Computed values

AlZn$_{2}$ (106) surface [P4/mmm], slab: large / the study of adsorption in BEEF-vdW (on RPBE's structures) / BEEF-vdW ensemble spread of the Cl* binding energy: 0.31 eV / Bayesian error estimate for the OH adsorption energy (BEEF-vdW): 0.33 eV / Bayesian error estimate (BEEF-vdW) for the difference in chlorine and OH adsorption energies: 0.22 eV
Ti7Al3B20 [Pmmm] / DFT (r2SCAN) / magnetic moment: 0.00 Bohr magnetons per atom
Au$_{2}$Ti (110) surface [I4/mmm] / DFT (r2SCAN) / work function Φ: 4.75 eV
orthorhombic antiperovskite Ba$_{3}$GeO (100) surface / DFT (r2SCAN) / r2SCAN-calculated energy of nondissociative adsorption of CH$_{4}$: -0.10 eV
VO$_{2}$F (vanadium dioxyfluoride) [Cc] / the study of doping limits (r2SCAN, against HSE06's band edges) / p-type doping limit relative to the valence band maximum: 2.38 eV / upper limit of the Fermi level under n-type doping, measured down from the CBM: 0.15 eV / lower of the two doping limits, each measured into the gap from its band edge: 0.15 eV
Cu3PSe4 [I-42m] / DFT (r2SCAN) / E$_{form}$: -0.20 eV/atom
CaMg2Zn12GeF32 [C2], (111) surface / r2SCAN+rVV10 / surface formation energy: 0.69 J m⁻²
NdO$_{8}$SiTaTh [C2] / hybrid DFT (HSE06) (remark: 4f levels left out) / calculated E$_{gap}$: 5.59 eV
thortveitite (Sc2Si2O7) [C2/m], (20-1) surface / DFT (r2SCAN) / surface formation energy: 1.23 J m⁻²
AlCuMgRb$_{2}$Te$_{4}$ [C222] / r2SCAN+rVV10 / E$_{form}$: -0.89 eV/atom
BeCuRbTe$_{2}$ [I$\bar{4}$m2] / r2SCAN+rVV10 / E$_{form}$: -0.56 eV/atom
O$_{12}$TaWY$_{5}$ [C2] / DFT (r2SCAN) / magnetic moment: 0.00 Bohr magnetons per atom